Calculated properties

DFT (r2SCAN) run on U₂Co₃IrP₄ [P4̄m2] finished: absolute value of the spin moment μS at the U site (SOC included) = 1.81 Bohr magnetons
r²SCAN+rVV10 run on ScIn₂I₅ [Cm] finished: average volume of scandium atoms by Bader partitioning = 12.1 Å^3, average volume of indium atoms by Bader partitioning = 35.1 Å^3, average volume of iodine atoms by Bader partitioning = 49.4 Å^3
DFT (r2SCAN) run on La₆Au₂Al [Immm] finished: mean Bader charge on lanthanum atoms = 0.89 e, mean Bader charge on gold atoms = -1.79 e, mean Bader charge on aluminum atoms = -1.73 e
DFT (r2SCAN) run on Sc₄Ir₅Al [P4/mmm] finished: bulk modulus K = 192 GPa
DFT (r2SCAN) run on CsRb₂ZnF₆ [P2₁/c] finished: Cs-site Vzz = -3.17 ×10²¹ V/m², EFG asymmetry (Cs) = 0.44, size of the Cs NMR quadrupolar coupling CQ = 0.263 MHz, frequency of the uppermost Cs NQR line = 0.055 MHz, Rb-site Vzz = -2.57 ×10²¹ V/m², EFG asymmetry (Rb) = 0.95
DFT (r2SCAN) run on Nb4ZnGa [P4/mcc] finished: E_f = -0.18 eV/atom
r²SCAN+rVV10 run on RbNpI₂Br₆ [P1̄] finished: occupied I 5p band centre relative to the VBM = -1.49 eV, Br 4p orbital occupancy per atom = 5.2, occupied Br 4p band centre relative to the VBM = -1.90 eV
r²SCAN+U shifted to the HSE06 gap run on W₂(PO₄)₃ [R3̄] finished: ordinary refractive index at 589 nm = 1.95, refractive index nc at 589 nm = 2.01
DFT (r2SCAN) run on chromium(III) telluride [P3̄1c] finished: plasma energy ħω_p = 1.69 eV, RMS Fermi velocity = 3.41 ×10⁵ m/s, product of electrical resistivity ρ and carrier mean free path λ = 66.6 ×10⁻¹⁶ Ω m², minimum plasma energy ħω_p = 1.54 eV, maximum Drude plasma frequency = 1.95 eV, resistivity scaling figure of merit ρλ for the best axis = 54.8 ×10⁻¹⁶ Ω m²
DFT (r2SCAN) run on Cu₆GeTaS₈ [P6₃mc] finished: electronic density of states N(EF) with SO coupling = 0.42 per eV per atom
r²SCAN + SOC run on Rb2Tl2PtO6 [C2/m] finished: r2SCAN gap with SOC = 1.42 eV
DFT (r2SCAN) run on C14 HfFe₂ [P6₃/mmc] finished: smallest iron–iron separation d_min = 2.48 Å, first-neighbor distance r(Hf–Fe) = 2.90 Å
r²SCAN+rVV10 run on RbZnSbTe₃ [Cmcm] finished: interband ε2 at 3 eV = 13, interband ε2 at 5 eV = 6.3
r²SCAN+rVV10 run on Cs₂(N₃)I [P4/mbm] finished: computed smallest valence-to-conduction band separation at the same k-point = 4.53 eV, computed band gap with SOC = 4.40 eV
r²SCAN+rVV10 run on BiTeBr [P63mc] finished: Bi-site Vzz = 2.90 ×10²¹ V/m², EFG asymmetry (Bi) = 0.00, size of the Bi NMR quadrupolar coupling CQ = 29.6 MHz, frequency of the uppermost Bi NQR line = 4.93 MHz, Te-site Vzz = -5.18 ×10²¹ V/m², EFG asymmetry (Te) = 0.00
DFT (r2SCAN) run on Hf₄Rh₇Sn₆ [Im3̄m], recoil-free γ-ray resonance absorption by tin-119 finished: Sn Mössbauer isomer shift with respect to CaSnO₃ or SnO₂ = 1.51 mm/s, quadrupole splitting ΔEQ of Sn = -0.29 mm/s, Sn-site Vzz = 3.51 ×10²¹ V/m², EFG asymmetry (Sn) = 0.00
r²SCAN+U run on CuMn₂O₅ [C2/c] finished: opposite-spin valence band edge below the VBM = 0.19 eV, opposite-spin conduction band edge above the CBM = 1.33 eV
DFT (r2SCAN) run on CaScTiIr₂ [I4̄m2] finished: electronic density of states N(EF) with SO coupling = 0.57 per eV per atom, cohesive energy with SOC = 5.45 eV/atom
DFT (r2SCAN) run on CaAuCdIn [Cmc2₁] finished: CIE 1976 lightness = 80, CIELAB red-green coordinate a* = -1, b* (CIELAB color) = -5, C* (CIELAB color) = 5
DFT (r2SCAN) run on titanium monosilicide [Cmcm] finished: average volume of titanium atoms by Bader partitioning = 10.7 Å^3, average volume of silicon atoms by Bader partitioning = 18.8 Å^3
DFT (r2SCAN) run on LaCu7O12 [Im-3] finished: bulk modulus K = 202 GPa
DFT (r2SCAN) run on PdPt₂Cu₆ [R3̄m] finished: computed band gap with SOC = 0.00 eV
DFT (r2SCAN) run on Ti5Pd5Cu2 [C2/m] finished: E_f = -0.45 eV/atom
DFT (r2SCAN) run on Cs₃K₂YF₉ [P3̄m1] finished: D(EF) = 0.50 per eV per atom
r²SCAN + SOC run on Sr₂Al₂GeO₇ [P2₁] finished: valence-band spin splitting Δv = 10 meV, linear-in-k valence-band spin-splitting parameter = 0.06 eV Å, spin-orbit-induced spin splitting in the conduction band = 0.00 meV
DFT (r2SCAN) run on CaRh₃ZnSi [P6̄m2] finished: Rh 4d orbital occupancy per atom = 8.6, band center ε_4d − EF of occupied Rh states = -2.27 eV, Zn 3d orbital occupancy per atom = 9.9, band center ε_3d − EF of occupied Zn states = -7.09 eV, Si 3p orbital occupancy per atom = 2.7, band center ε_3p − EF of occupied Si states = -3.95 eV
r²SCAN+rVV10 run on Cs₃TiCl₇ [P4/mbm] finished: effective mass of electrons = 11.00 m0
DFT (r2SCAN) run on sodium cyanate [R3m] finished: band gap pressure coefficient = 48.5 meV/GPa, computed ∂Eg/∂(ln V) = -1.32 eV, computed direct-gap volume deformation potential aV = -1.44 eV, K = 27.1 GPa
r²SCAN+U+rVV10 run on Cs3Hg2MnCl9 [R-3m] finished: electron effective mass in the ab plane = 0.30 m0, me*[001] = 1.6 m0
r²SCAN+rVV10 run on Ag₂PdCl₅ [Cmcm] finished: ε1 at 633 nm = 3.4, imaginary permittivity ε″ at 633 nm = 4.7
r²SCAN+rVV10 run on Ta3TeI4Br3 [P3m1] finished: electron effective mass in the ab plane = 5.1 m0, me*[001] = 0.92 m0
DFT (r2SCAN) run on Mg₈IrCu₂ [C2/m] finished: Cu-site Vzz = 1.65 ×10²¹ V/m², EFG asymmetry (Cu) = 0.72, size of the Cu NMR quadrupolar coupling CQ = 8.78 MHz, frequency of the uppermost Cu NQR line = 4.75 MHz